1. gaseous Mn(OH)(CO)3, name: tricarbonyl(hydroxo)manganese: B2GP-PLYP-D3(BJ)//ωB97X-D3(BJ) (remark: not checked against measurements; the double hybrid and the other functionals disagree) vertical ionization energy 9.57 eV
2. Mo(C<sub>6</sub>H<sub>6</sub>)<sub>2</sub> adsorbed at the bare (001) face of monoclinic WO<sub>3</sub>, undissociated, 0.92 molecules/nm²: RPBE-D3//r2SCAN+rVV10 (remark: not checked against measurements; the gap nearly closes, so it's sensitive to the cell and method) adsorption energy (negative if bound) -1.85 eV
3. cubic rhodium silicide in P2<sub>1</sub>3, cubic, suspended (111)-oriented film, 1.08 nm in thickness,, asymmetric slab of 16 atomic layers, Rh-terminated top surface cut 0.81 Å above the next Si layer: PBEsol on rescaled r2SCAN geometries (remark: this method missed its lab check on elements' work functions) work function (mean of the top and bottom faces) 4.90 eV
4. α-cristobalite SiO<sub>2</sub>(101) terminated by 4.9 non-geminal single silanol groups per nm², reaction O-H* + Si2Cl6 → O-Si(SiCl3)Cl2* + HCl (first ligand exchange; SiCl3 = trichlorosilyl), lateral cell area of 1.63 nm²: rev-vdW-DF2//r2SCAN+rVV10 (remark: r2SCAN+rVV10 missed its lab check on barriers) activation barrier (from the adsorbed state) 0.73 eV, transition-state energy (relative to the separated reactants) 0.25 eV, reverse barrier (from the adsorbed products) 0.85 eV, overall barrier (largest rise from any state to a later one, desorption included) 0.73 eV
5. gas-phase dissociative ionization e⁻ + InMe(OAc) → In(OAc)⁺ + CH3 + 2 e⁻: CCSD(T)//ωB97X-D3(BJ) (remark: not checked against measurements) thermochemical threshold energy at 0 K 9.54 eV
6. V_O with 2 added H near the a-Al<sub>2</sub>O<sub>3</sub>/a-In<sub>3</sub>GaZn<sub>2</sub>O<sub>8</sub> interface, at a depth of 2.6 Å in amorphous In<sub>3</sub>GaZn<sub>2</sub>O<sub>8</sub> from interface 1: HISS (remark: one site in one model; the glass itself may hold the carrier; the passivant doesn't stay bonded at the defect; the defect moves or rebonds away from this site; includes a wider rearrangement of the stack; an unsure charge correction; the same calculation in HSE06 missed its lab check) transition level above valence band of amorphous In3GaZn2O8 (+4/+2) 2.71 eV
7. Ni(acac)2 adsorbed on Ni/Si-terminated NiSi(111) precovered with 1.3 acac per nm², 1.54 nm² cell, acac: acetylacetonate: RPBE//rev-vdW-DF2 (remark: the same calculation in rev-vdW-DF2 missed its lab check on clean surfaces; it binds differently on the clean surface) change in adsorption energy from the clean surface (positive if weaker) 0.88 eV
8. ZrO2 in Pca21, Pt on Zr's site, with the pure elements as reservoirs: rev-vdW-DF2 with HSE06 band edges (remark: not checked against measurements) formation energy with Fermi level in mid gap 10.12 eV, most stable charge with Fermi level in mid gap 0.00 e
9. O interstitial in low-density amorphous InGaZnO<sub>4</sub> (5.24 g/cm³), site whose relaxed q = 0 state is a peroxy group, bonds in Å: first O to Ga 1.86 and In 2.18, second O to Zn 2.02 and In 2.18: r2SCAN (remark: a learned potential made the glass; not checked against measurements, and a related check on crystals missed; the RPA puts such levels lower in energy; one site in one model) transition level below conduction band (0/-2) 0.73 eV
10. isolated Ru⁰–Bi⁰ atom pair, interaction energy as a fraction of the bare internuclear repulsion, lowest state identified: scalar-relativistic r2SCAN (remark: not checked against measurements) screening function (0.4 Å apart) 0.0623, screening function (0.45 Å apart) 0.0490, screening function (0.5 Å apart) 0.0392, screening function (0.6 Å apart) 0.0263, screening function (0.7 Å apart) 0.0178, screening function (0.8 Å apart) 0.0121
11. the reaction AlH(Me-amd)* → Al(Me-amd)* + H* on Ru(0001), Me-amd: N,N'-dimethylacetamidinate: RPBE//rev-vdW-DF2 (remark: the top lies below the separated reactants or products) activation barrier from the adsorbed reactant 0.07 eV
12. one Zr adatom on unsupported graphene with a double vacancy whose 4 dangling bonds are each capped by one H, at the top of the penetration barrier: r2SCAN+rVV10 deformation energy of the sheet 3.29 eV
13. gas-phase reaction Ge(CH2tBu)Cl3 → GeCl3 + CH2tBu: ωB97M-V//PBE0-D3(BJ) bond dissociation enthalpy at 298 K 319.7 kJ/mol, Gibbs energy of reaction at 298 K and 1 bar 260 kJ/mol, Gibbs energy of reaction at 500 K and 1 bar 218 kJ/mol, Gibbs energy of reaction at 700 K and 1 bar 176 kJ/mol
14. a-HfO<sub>2</sub> (6.7 OH/nm²), reaction O-H* + Hf(NMe2)4 → O-Hf(NMe2)3* + HNMe2 (Hf(NMe2)4 = tetrakis(dimethylamido)hafnium) at a full inhibitor layer of 3-hexyne (bound by hexyne + H* → C6H11*; 2.5 per nm²), cell footprint 1.19 nm², gas pressure set to 10 Pa: transition-state theory on rev-vdW-DF2//r2SCAN+rVV10 (remark: not checked against measurements; a surface atom is drawn up, over an unknown barrier; an unconfirmed saddle; one patch of a glass that a learned potential made; the top may be a constrained point on the way into the layer; with estimated vibrations) log10 of the rate constant of the reaction from the adsorbed state in s⁻¹ (250 °C) -5.8
15. clean TiN(100) surface, reaction InCp → In* + C5H5* (InCp = (cyclopentadienyl)indium), slab cell with a surface area of 1.16 nm²: r2SCAN+rVV10 (remark: this method missed its lab check on barriers; a lower path may exist; its electronic state is in doubt) activation barrier (from the adsorbed state) 0.38 eV
16. germanium, substitutional Cd, q = -2: r2SCAN distance from Cd to Ge (the 4 nearest Ge) 2.52 Å, stretching force constant between Cd and Ge (the 4 nearest Ge) 6.7 eV/Å²